Calculated properties

[DFT (r2SCAN)] V4Co4Si3Ge [P-43m, no. 215]: mixing energy relative to VCoGe and VCoSi in the F-43m structure = 0.651 meV per atom